Computed values

| Compound | Space group | System | Theory | Remark | Volume [Å³/atom] |
|---|---|---|---|---|---|
| rhombohedral TiSHBr | R3m | - | HSE06+D3 | - | 15.6 |
| K2CdPbO4 | P2/m | - | HISS+SOC | - | 15.0 |
| monoclinic Ti8Mg3Cd | C2/m | - | PET-MAD-S 1.6 (machine-learned potential) | - | 18.6 |
| MnP2 | P6/mmm | - | HSE06 | not the ground state | 15.1 |
| CaGeN | P4/nmm | +3% uniaxial strain along [001] | r²SCAN | - | 16.2 |
| tetragonal Hf6ZrTiRh4 | I4mm | - | HSE06 | - | 18.3 |
| PtN2O2 | R-3m | at 3 GPa | r2SCAN+rVV10 | - | 12.4 |
| NbRh2Al3 | P4/mmm | - | r2SCAN+rVV10 | - | 14.3 |
| monoclinic Nb2TaVC2 | Cm | - | r2SCAN+SOC | - | 13.3 |
| monoclinic Sr2Ga2Al2TeS7 | Cm | +2.4% uniaxial strain along [100] | r²SCAN | - | 25.3 |
| tetragonal GaAl4Sb5 | I-4m2 | - | r²SCAN | - | 29.4 |
| monoclinic copper(III) fluoride | C2/m | - | HSE06+D3(BJ) | - | 12.3 |